Calculated properties

Within r2SCAN+rVV10//rev-vdW-DF2, the Al(CH3)ClF* fragmentation step giving AlClF* + CH3* on an IrAl(110) slab with an Al/Ir mixed termination (remark: this method puts whole depositions too far uphill) is found to have a reaction energy (each species adsorbed separately) of -0.13 eV.
a single Mo adatom at a close-packed step on Mo(110) with Sn in every other edge site was studied in r2SCAN+rVV10 (remark: this method missed its lab check on metal adatoms; the adatom is metastable, as it's lower once it enters or rearranges the surface; the slab's magnetism may be an artefact; the added element's arrangement is assumed), where its adsorption energy at the step's foot, from the free atom (negative if bound) equals -5.276 eV.
a gas-phase intermediate on the protolysis route from SiH3N(CH3)2 + HI to SiH3I + HN(CH3)2 (singlet, whose only reacting bonds are the old Si-N and the new H-N) was studied in PBE0-D3(BJ)//ωB97X-D3(BJ) (remark: not checked against measurements), where its enthalpy at 298 K relative to the separated reactants equals -46.9 kJ/mol.
Within HSE06 ΔSCF on r2SCAN+rVV10 geometries, a C atom (in CH3; bonded to 3 H, and to Si of the surface) of reacted InMe3 (split into C2H6ClIn (with Cl from the slab, with no bond to the surface) and CH3 (on Si)) on Cl-terminated Si(100)-(2×1) (one Cl per dimer atom) (coverage 0.85 per nm²) (remark: not checked against measurements; other products may be lower) is found to have a core-level C 1s binding-energy shift (relative to C bonded to 3 H and In in gaseous InMe3) of 0.09 eV.